Crystal & Symmetry & Case & Functional & TC from linear-response Jij [K] \\
\hline
LuFeCo & Imma & transition: Curie & PBE linear response, Monte Carlo & 880 \\